First-principles data

Si2SO3 (space group C2) by RPA@r²SCAN → mixing enthalpy with respect to I-42d SiS<sub>2</sub> and I-42d SiO<sub>2</sub> 61.64 meV/atom
SiSO (space group I2<sub>1</sub>2<sub>1</sub>2<sub>1</sub>) by revTPSS (remark: doubtful: the cell and its end members may not have kept one structure) → mixing enthalpy with respect to I-42d SiS<sub>2</sub> and I-42d SiO<sub>2</sub> 94.67 meV/atom